| Formula | Case | Functional | Remark | Result |
|---|---|---|---|---|
| (2×1)-reconstructed Si(100) carrying one H on every dimer atom | etch step (*Si)2(*SiH)GeF + HF(g) + H2O(g) → (*Si)2GeF2 + *SiH2 + H2O(g) (HF breaking the Ge-Si dimer bond, with H2O as the proton's relay; Ge in place of the reacting Si atom), 1.18 nm² cell | transition-state theory on ωB97M-V//r²SCAN+rVV10 | r2SCAN+rVV10 missed its lab check on barriers | log10 of the rate coefficient in s⁻¹ for crossing the activation barrier from the adsorbed state, 25 °C -15.6; log10 of the rate coefficient in s⁻¹ for crossing the activation barrier from the adsorbed state, 250 °C -3.9; log10 of the rate coefficient in s⁻¹ for crossing the activation barrier from the adsorbed state, 600 °C 2.3 |
| α-cristobalite SiO<sub>2</sub>(101) with a single-silanol density of 4.9 nm⁻² | reaction O-H* + SiH3(NMe2) → O-SiH3* + HNMe2 (first ligand exchange), 1.63 nm² cell | transition-state theory on HSE06-D3(BJ)//r²SCAN+rVV10 | r2SCAN+rVV10 missed its lab check on barriers | log10(k<sub>f</sub>/s⁻¹) at 300 °C starting from the adsorbed pre-reaction complex 7.5; log10(k<sub>f</sub>/s⁻¹) at 400 °C starting from the adsorbed pre-reaction complex 8.1 |